At the r2SCAN ΔSCF on r2SCAN+rVV10 geometries level, an O atom (bonded to Si and Cl of the surface) of reacted atomic O (turned into ClO (with Cl from the slab, on Si)) on α-cristobalite SiO2(101) slab with a surface Cl density of 4.9 atoms/nm² (coverage 0.61 per nm²) (remark: its lab check passed, but had no case like this; other products may be lower) shows an O 1s BE shift from the substrate line (initial-state part only) of 1.07 eV.
At the r2SCAN ΔSCF on r2SCAN+rVV10 geometries level, an O atom (bonded to O and 2 Hf of the surface) of adsorbed atomic O on hydroxylated monoclinic HfO2(-111) surface (2.3 terminal OH/nm², 2.3 bridging OH/nm²) (coverage 0.76 per nm²) (remark: its lab check passed, but had no case like this) shows an O 1s BE shift from the substrate line (initial-state part only) of 1.95 eV.
According to r2SCAN ΔSCF on r2SCAN+rVV10 geometries, an O atom (bonded to Ru, and to Si of the surface) of intact adsorbed RuO4 on amorphous Si3N4 surface with 4.3 NH2 and 4.3 NH groups per nm² (coverage 0.86 per nm²) (remark: not checked against measurements; one small patch, and a learned potential made the glass; the surface is metastable, as it has a lower form; a bond of the surface opens) has an O 1s CLS in the initial-state approximation, relative to O bonded to Ru in isolated RuO4 molecules of -3.46 eV.
At the PBEsol ΔSCF on HSE06 geometries level, an O atom (bonded to 2 Si at 1.60 to 1.65 Å with an angle of 151°; 3.9 Å from the defect's centre; 0.9 Å into the amorphous SiO2 from the interface) at a Si dangling bond (backed by three Si, a centre of the Pb family) (charge 0; spin moment 1 μB; 0.8 Å into the Si from the interface) in a stack of SiO2-on-silicon system with (111) substrate orientation (remark: atoms' shifts narrowly missed their lab check; one small model of the interface) shows an O 1s initial-state shift with respect to the average binding energy in the interior of the amorphous SiO2 without the defect of 0.12 eV and a ΔBE(O 1s), final-state component, w.r.t. avg. BE inside defect-free a-SiO2 of -1.05 eV.